Within PET-MAD-S 1.6 (machine-learned potential), ordered AlP0.25As0.75 (Amm2, no. 38) is found to have a B0 of 70 GPa.

CuPt-ordered In0.5Ga0.5As was studied in r2SCAN, where its B0 equals 63 GPa.

intermetallic RuIn2 (Fddd, no. 70) was studied in MACE-MPA-0 (machine-learned potential), where its B0 equals 112 GPa.

Zn2SeTe (P3m1) was studied in Stillinger-Weber (force field), where its B0 equals 78 GPa.

Within PET-OMAD-S (machine-learned potential), wurtzite BeTe (P63mc) is found to have a B0 of 59 GPa. Experiment gives BeTe (F-43m) a bulk modulus of 66.8 GPa.

HfMoCo2Si2 (hafnium molybdenum cobalt silicide) (Pmn2_1, no. 31) was studied in MACE-MPA-0 (machine-learned potential), where its B0 equals 220 GPa.

Within r2SCAN, copper is found to have a B0 of 163 GPa. Measurements on it find a bulk modulus of 140 GPa (293 K, soft).

Within PBEsol, Al2NP (R3m, no. 160) (remark: doubtful: the k-mesh, or the interpolation on it, may be too coarse) is found to have a B0 of 99 GPa.

Within PET-OMAD-S (machine-learned potential), VMo3C2 (vanadium molybdenum carbide) (Pc, no. 7) is found to have a B0 of 270 GPa.

Within PET-MAD-S 1.6+D3(BJ) (machine-learned potential), Sc5AlN6 (scandium aluminum nitride) (C2/m, no. 12) is found to have a B0 of 212 GPa.

Within SevenNet-l3i5 (machine-learned potential), Cr6RuPdN2 (chromium ruthenium palladium nitride) (P4/mmm, no. 123) is found to have a B0 of 272 GPa.

La2GeI2 (R-3m, no. 166) was studied in LDA, where its B0 equals 26 GPa.

Within PBEsol, Sc2InAlN4 (C2/m) is found to have a B0 of 204 GPa.

Within PET-OMat-S (machine-learned potential), Zr4Al2CN (P-31m) is found to have a B0 of 124 GPa.

Within PBE, Hg2PbP2 (mercury lead phosphide) (P-4m2, no. 115) is found to have a B0 of 56 GPa.

intermetallic PdAu (Pm-3m, no. 221) was studied in PBEsol, where its B0 equals 185 GPa.

titanium orthosilicate (P-42_1m, no. 113) (at the lattice parameters of GeSiO4) was studied in rigid-ion Morse (force field), where its B0 equals 333 GPa.

CdCuAl4O8 (cadmium copper aluminum oxide) (F-43m, no. 216) was studied in MACE-MPA-0 (machine-learned potential), where its B0 equals 168 GPa.

Cs2SnGeBr6 (P4/m, no. 83) was studied in MACE-MPA-0 (machine-learned potential), where its B0 equals 21 GPa.

Be2YN2Cl (P-6m2, no. 187) was studied in SevenNet-l3i5+D3(BJ) (machine-learned potential), where its B0 equals 140 GPa.

Within SevenNet-0 (machine-learned potential), NbOSe (Cmmm, no. 65) is found to have a B0 of 128 GPa.

Ni (Fm-3m) was studied in revPBE, where its B0 equals 182 GPa. As measured, it has a bulk modulus of 186 GPa (fcc).

Within PET-OMat-S (machine-learned potential), BaSrV2O6 (barium strontium vanadium oxide) (Fm-3m, no. 225) is found to have a B0 of 158 GPa.

intermetallic Cu2AgAl2 (R-3m, no. 166) was studied in EAM (force field), where its B0 equals 108 GPa.